[PBE+D3+SOC] trigonal Te, +2% (0001) biaxial strain, out-of-plane dimension fixed: lowest zone-centre optic mode frequency (negative when imaginary) = 89.70 cm^-1
[EAM (force field)] L12 Ni3Fe (space group #221): lowest zone-centre optic mode frequency (negative when imaginary) = 283.8 cm^-1
[vdW-DF-cx] AuZn2 (space group I4/mmm), +2.25% uniaxial strain along [110], other dimensions held: lowest zone-centre optic mode frequency (negative when imaginary) = 122.4 cm^-1
[PBE] TiO2 (space group #137): lowest zone-centre optic mode frequency (negative when imaginary) = -71.79 cm^-1